DFT results

[r2SCAN meta-GGA] Co1 Mn1 Ta1 Ti1 [F-43m, #216]: mean Bader effective charge QB of Ti = 1.33 e, mean Bader effective charge QB of Ta = 0.66 e, mean Bader effective charge QB of Mn = -0.95 e, mean Bader effective charge QB of Co = -1.04 e